crystal & symmetry & system & method & remark & result \\
\hline
CaAl2SnO6 & No. 148 & at 3 GPa & PBEsol & without LO-TO splitting & highest optical phonon frequency at Γ 645 cm⁻¹ \\
SnSi4C5 & P3m1 & - & PBE & - & calculated direct band gap 2.207 eV \\
In3PAs2 & No. 186 & - & GFN1-xTB (tight binding) & - & G_VRH 17.47 GPa; VRH Young's modulus 47.61 GPa; C11 82.02 GPa; C12 47.15 GPa; C13 39.69 GPa; C33 104.9 GPa \\
AlBNAs & No. 187 & - & PBE+D3(BJ) & - & cell volume per atom 14.9 Å³/atom \\
Al3NSb2 & No. 156 & on the lattice of Al3NAs2 & PBE & - & calculated electronic band gap 0.00 eV \\
WRe2S3Se3 & - & ultrathin sheet, +2% biaxial strain in its plane & PBEsol & - & average nearest-neighbour interatomic distance 2.426 angstrom; separation of the outermost nuclei along the surface normal 3.370 angstrom; shortest W–neighbor distance in the first coordination shell 2.416 angstrom; longest W–X distance (X = first-shell neighbor) 2.557 angstrom \\
Mg2ScGa3O8 & R-3m & - & SevenNet-l3i5 (machine-learned potential) & - & G_VRH 66.39 GPa; VRH Young's modulus 173.8 GPa; C11 258.2 GPa; C12 110.8 GPa; C13 88.68 GPa; C33 274.9 GPa \\
VSSe & - & ultrathin sheet & PBEsol & doubtful & density of electronic states g(E) within roughly 0.2 eV on either side of the Fermi level 0.722 states/eV per atom; maximum spin magnetic moment on a single atom 0.320 μ_B \\
MgZn2S3 & No. 44 & - & HSE06@PBE & - & calculated direct band gap 3.695 eV \\
HfZr2TiO8 & No. 25 & - & optB86b-vdW & - & calculated electronic band gap 1.76 eV \\
W3MoSe5Te3 & Pm & - & PBE & doubtful & effective mass of electrons 0.76 m0 \\
GeS & - & sheet, +1% biaxial strain in its plane & HSE06@PBE & - & calculated electronic band gap 2.49 eV \\
K6TaNbO16 & No. 5 & - & HSE06@PBE & - & calculated direct band gap 5.332 eV \\
Cd2ZnSeTe2 & No. 156 & +1.5% biaxial strain in the (0001) plane & PBEsol & - & m_h* (harmonic average over directions) 0.152 m0; strain energy per atom 3.128 meV/atom; mean in-plane normal stress in the tension-positive convention 1.210 GPa \\
AlGaAs2 & Pmc21 & - & PET-MAD-S 1.6+D3(BJ) (machine-learned potential) & - & cell volume per atom 22.6 Å³/atom \\
In4Ga3BN8 & No. 6 & - & RPBE & - & m_h* (harmonic average over directions) 0.164 m0 \\